DFT results

formula, case, functional, remark, result
a-InGaZnO4 with 6.9 surface OH sites per nm², "band of the Ga-O stretch of OH bonded to Ga (one mode per cell) at the reacting site before the step O-SnMe3* + H2O → O-SnMe2(OH)* + CH4 (earlier: SnMe4 binds at O-H and loses Me as CH4), 1.2 nm² per periodic cell", PBEsol, "not checked against measurements; one small patch, and a learned potential made the glass; rough, from few k-points", total in-plane IR intensity per cell (both components added) 37 km/mol
α-cristobalite SiO2(101) surface with 4.9 single silanol groups per nm², "band of the antisymmetric Si-O stretch of O bonded to two Si (one mode per cell) at the reacting site after the step Si-O-H* + HfCl4 → Si-O-HfCl3* + HCl (earlier: SiCl4 binds at O-H and loses Cl as HCl, then H2O replaces the grafted group's Cl with OH, releasing HCl (three times)), 1.6 nm² per periodic cell", rev-vdW-DF2, not checked against measurements; the product may have lower forms, IR intensity per cell with the field normal to the surface 250 km/mol
bare silicon (001) surface with a 2×1 reconstruction, "band of the symmetric Ge-Si stretch of SiH2 bonded to two Ge (one mode per cell) at the reacting site after the step SiH2(g) → SiH2* (at the two atoms of one dimer (bare Ge and bare Ge)), 2.4 nm² per periodic cell", r2SCAN+rVV10, not checked against measurements; the product may have lower forms, IR intensity per cell with the field normal to the surface 0.5 km/mol
a-HfO2 with 6.7 surface OH sites per nm², "band of the symmetric Hf-O stretch of OH bonded to two Hf (mixed with the Hf-O stretch of OH bonded to Hf; one mode per cell), 1.2 nm² per periodic cell", PBEsol, "not checked against measurements; one small patch, and a learned potential made the glass; less sure, as it couples to atoms that were held; rough, from few k-points", total in-plane IR intensity per cell (both components added) 51 km/mol
β-phase Si3N4 (10-10) surface with areal densities of 4.5 NH2/nm² and 4.5 NH/nm², "band of the bend of NH bonded to Hf and Si (one mode per cell) at the reacting site after the step N-H* + Hf(NMe2)4 → N-Hf(NMe2)3* + HNMe2, 1.3 nm² per periodic cell", PBEsol, not checked against measurements; the product may have lower forms, IR intensity per cell with the field normal to the surface 33 km/mol
"Ru(0001) with 0.25 ML of O in hcp hollows, (2×2)", "band of the C-H stretch of CH bonded to two C and Pt (the higher in wavenumber of 2 such; 3 modes per cell) at the reacting site after the step Pt(MeCp)Me3 → Pt(MeCp)Me2* + Me*, 1.0 nm² per periodic cell", rev-vdW-DF2, not checked against measurements; the product may have lower forms, IR intensity per cell with the field normal to the surface 2.0 km/mol
bare Mo(110), "band of the Si-H stretch of SiH bonded to three Mo (one mode per cell) at the reacting site after the step SiH4 → SiH3* + H*, 1.1 nm² cell", rev-vdW-DF2, not checked against measurements; the product may have lower forms, IR intensity per cell with the field normal to the surface 35 km/mol
clean Ge(001)-2×1, "band of the wag of SiH2 bonded to C and Ge (mixed with the rock of CH3 bonded to Si; Si-C stretch of CH3 bonded to Si; one mode per cell) at the reacting site after the step SiH3CH3(g) → SiH2CH3* + H* (at the two atoms of one dimer (bare Ge and bare Ge)), 2.6 nm² cell", r2SCAN+rVV10, not checked against measurements; the product may have lower forms, IR intensity per cell with the field normal to the surface 7.4 km/mol